Computed values

La<sub>2</sub>Pt<sub>4</sub>AgSb<sub>3</sub> (lanthanum platinum silver antimonide) (P-4m2, no. 115); r2SCAN meta-GGA; intraband plasma frequency 3.57 eV; v<sub>F</sub>,rms 5.34 ×10⁵ m/s; interconnect figure of merit ρλ 22.3 ×10⁻¹⁶ Ω m²; min. plasma freq. 2.17 eV; ω<sub>p</sub>,max 4.10 eV; figure of merit ρλ along the optimal transport axis 17.1 ×10⁻¹⁶ Ω m²
Pd<sub>5</sub>As (palladium arsenide) (C2/m, no. 12); r2SCAN meta-GGA; intraband plasma frequency 3.51 eV; v<sub>F</sub>,rms 3.83 ×10⁵ m/s; interconnect figure of merit ρλ 16.0 ×10⁻¹⁶ Ω m²; min. plasma freq. 3.34 eV; ω<sub>p</sub>,max 3.72 eV; figure of merit ρλ along the optimal transport axis 14.6 ×10⁻¹⁶ Ω m²
Y<sub>2</sub>SeBr<sub>2</sub> (R-3m, no. 166); r²SCAN+rVV10; intraband plasma frequency 3.08 eV; v<sub>F</sub>,rms 5.07 ×10⁵ m/s; interconnect figure of merit ρλ 30.1 ×10⁻¹⁶ Ω m²; min. plasma freq. 0.26 eV; ω<sub>p</sub>,max 3.76 eV; figure of merit ρλ along the optimal transport axis 20.1 ×10⁻¹⁶ Ω m²
EuCuGa<sub>2</sub> intermetallic (Cmcm, no. 63); r2SCAN meta-GGA; intraband plasma frequency 3.38 eV; v<sub>F</sub>,rms 4.32 ×10⁵ m/s; interconnect figure of merit ρλ 19.8 ×10⁻¹⁶ Ω m²; min. plasma freq. 3.01 eV; ω<sub>p</sub>,max 3.68 eV; figure of merit ρλ along the optimal transport axis 18.2 ×10⁻¹⁶ Ω m²
CaFe<sub>2</sub>B<sub>6</sub> (calcium iron boride) (Immm, no. 71); r2SCAN meta-GGA; intraband plasma frequency 1.75 eV; v<sub>F</sub>,rms 2.44 ×10⁵ m/s; interconnect figure of merit ρλ 42.4 ×10⁻¹⁶ Ω m²; min. plasma freq. 1.71 eV; ω<sub>p</sub>,max 1.80 eV; figure of merit ρλ along the optimal transport axis 40.9 ×10⁻¹⁶ Ω m²
Mg<sub>4</sub>AgAu<sub>5</sub> intermetallic (P4/mmm, no. 123); r2SCAN meta-GGA; intraband plasma frequency 7.84 eV; v<sub>F</sub>,rms 12.5 ×10⁵ m/s; interconnect figure of merit ρλ 10.4 ×10⁻¹⁶ Ω m²; min. plasma freq. 7.66 eV; ω<sub>p</sub>,max 7.92 eV; figure of merit ρλ along the optimal transport axis 9.88 ×10⁻¹⁶ Ω m²
La<sub>2</sub>CoNi<sub>3</sub>P<sub>4</sub> (lanthanum cobalt nickel phosphide) (P-4m2, no. 115); r2SCAN meta-GGA; intraband plasma frequency 3.28 eV; v<sub>F</sub>,rms 4.93 ×10⁵ m/s; interconnect figure of merit ρλ 24.5 ×10⁻¹⁶ Ω m²; min. plasma freq. 2.45 eV; ω<sub>p</sub>,max 3.63 eV; figure of merit ρλ along the optimal transport axis 20.1 ×10⁻¹⁶ Ω m²
YFeAl intermetallic (Amm2, no. 38); r2SCAN meta-GGA; intraband plasma frequency 1.45 eV; v<sub>F</sub>,rms 1.61 ×10⁵ m/s; interconnect figure of merit ρλ 40.4 ×10⁻¹⁶ Ω m²; min. plasma freq. 1.27 eV; ω<sub>p</sub>,max 1.59 eV; figure of merit ρλ along the optimal transport axis 33.5 ×10⁻¹⁶ Ω m²